Simulation summary

Formula  Space group  System  Method  Remark  Result  experiment
rhombohedral Co7 Fe1 Sn1 Ta3  R3m, no. 160  -  DFT-r2SCAN  -  electronic density of states near the Fermi level (within about 0.4 eV) 1.059 states/eV per atom; spin polarization near the Fermi level -19.88 %; highest spin moment of any atom 2.295 μ_B  -
tetragonal Mn1 Ni12 Pt3  P4/mmm, no. 123  -  DFT-PBEsol  -  electronic density of states near the Fermi level (within about 0.4 eV) 1.431 states/eV per atom; spin polarization near the Fermi level -36.94 %; G_Hill 101.2 GPa; VRH Young's modulus 263.8 GPa; C11 307.4 GPa; C12 185.4 GPa  -
tetragonal Mn1 Pt3  P4/mmm, no. 123  +1.6% (001) biaxial strain  DFT-r2SCAN  -  electronic density of states near the Fermi level (within about 0.4 eV) 0.868 states/eV per atom; highest spin moment of any atom 3.940 μ_B; average in-plane normal stress (+ tensile, − compressive) 4.192 GPa  unstrained Mn1 Pt3 (Cu3Au type, Pm-3m): ordered moment 3.64 μB (for Mn)
orthorhombic Ni3 Pt1 Si4  Cmc2₁, no. 36  -  DFT-r2SCAN  -  electronic density of states near the Fermi level (within about 0.4 eV) 0.274 states/eV per atom  -
cubic In1 O8 Zn6  Fm3̄m, no. 225  -  DFT-PBEsol  doubtful: the average over energy may be far from the value at the Fermi level itself, and can even change the other way  electronic density of states near the Fermi level (within about 0.4 eV) 0.318 states/eV per atom  -
YMn2Co2  I4/mmm  +1% biaxial strain in the (110) plane  DFT-r2SCAN  doubtful  electronic density of states near the Fermi level (within about 0.4 eV) 0.611 states/eV per atom; highest spin moment of any atom 3.469 μ_B; total energy per atom referenced to zero strain 2.013 meV per atom; average in-plane normal stress (+ tensile, − compressive) 2.046 GPa  -
orthorhombic Co5 Ir1 Sc6  Cmmm, no. 65  uniaxially strained by +4.5% along [001]  DFT-r2SCAN  -  electronic density of states near the Fermi level (within about 0.4 eV) 0.534 states/eV per atom; spin polarization near the Fermi level -19.00 %  -
tetragonal Cu2 Fe1 Pd1  I4̄m2, no. 119  ferromagnetic alignment  DFT-PBEsol  -  electronic density of states near the Fermi level (within about 0.4 eV) 0.802 states/eV per atom; spin polarization near the Fermi level -62.63 %; highest spin moment of any atom 2.897 μ_B  -
tetragonal Cu4 Ni1 Pd1 Zn6  I4/mmm, no. 139  -  HISS  -  electronic density of states near the Fermi level (within about 0.4 eV) 0.247 states/eV per atom  -
monoclinic B5 Ga3 N6 Sb2  Pm, no. 6  -  DFT-r2SCAN  doubtful: it relaxed to a cell whose proportions differ from the given one's by over 8%  electronic density of states near the Fermi level (within about 0.4 eV) 0.072 states/eV per atom  -
orthorhombic S1 Se1 U1  Pnma, no. 62  uniaxially strained by +0.5% along [100]  MVS  doubtful: the run may have ended in a false, metastable or unconverged electronic or spin state  electronic density of states near the Fermi level (within about 0.4 eV) 0.250 states/eV per atom; spin polarization near the Fermi level 81.76 %; highest spin moment of any atom 2.099 μ_B  -
rhombohedral Ag1 Co3 Cu2 Sb6  R3̄, no. 148  -  OFR2  -  electronic density of states near the Fermi level (within about 0.4 eV) 0.634 states/eV per atom  -
monoclinic C1 Si7 Sn4  Pm, no. 6  +2% (010) biaxial strain, out-of-plane dimension fixed  DFT-r2SCAN  -  electronic density of states near the Fermi level (within about 0.4 eV) 0.123 states/eV per atom; total energy per atom referenced to zero strain 9.757 meV per atom; average in-plane normal stress (+ tensile, − compressive) 3.447 GPa  -
cubic Cu7 O12 Sr1  Im3̄, no. 204  -  AM05  -  electronic density of states near the Fermi level (within about 0.4 eV) 0.588 states/eV per atom  -
orthorhombic Ca1 Cu2 Ge1 Te4  Aem2, no. 39  -  GAM  -  electronic density of states near the Fermi level (within about 0.4 eV) 0.303 states/eV per atom  -
cubic Co1 Pt7  Fm3̄m, no. 225  (001)-layered antiferromagnetic order  DFT-r2SCAN  -  electronic density of states near the Fermi level (within about 0.4 eV) 1.107 states/eV per atom; highest spin moment of any atom 2.402 μ_B  -
rhombohedral Fe1 In1 O6 Zn3  R3m, no. 160  -  DFT-PBEsol  -  electronic density of states near the Fermi level (within about 0.4 eV) 0.262 states/eV per atom; spin polarization near the Fermi level -61.82 %; highest spin moment of any atom 2.224 μ_B  -
Sc8AsP3S4  R-3m  -  MS0  -  electronic density of states near the Fermi level (within about 0.4 eV) 0.351 states/eV per atom  -
Zr2W3TiC6  P4mm  +1% biaxial strain in the (100) plane  r2SCAN-L  -  electronic density of states near the Fermi level (within about 0.4 eV) 0.386 states/eV per atom  -
Rh4Co4Hg4Al3Ga  P-43m  at 3 GPa  DFT-r2SCAN  doubtful: the average over energy may be far from the value at the Fermi level itself, and can even change the other way  electronic density of states near the Fermi level (within about 0.4 eV) 0.557 states/eV per atom  -
orthorhombic dinickel germanide  -  -  DFT-PBEsol  -  electronic density of states near the Fermi level (within about 0.4 eV) 0.468 states/eV per atom  -
trigonal Mo3 S2 Se4 Sn1 Te2  P3m1, no. 156  -  rev-vdW-DF2  -  electronic density of states near the Fermi level (within about 0.4 eV) 0.215 states/eV per atom  -
monoclinic ordered Hf₀.₂₅Ti₀.₇₅Se₂  C2/m, no. 12  -  WC  -  electronic density of states near the Fermi level (within about 0.4 eV) 0.288 states/eV per atom  -
tetragonal Al1 Ga1 La1 Pb1 Zn1  P4mm, no. 99  -  v2-sregTM  -  electronic density of states near the Fermi level (within about 0.4 eV) 0.484 states/eV per atom  -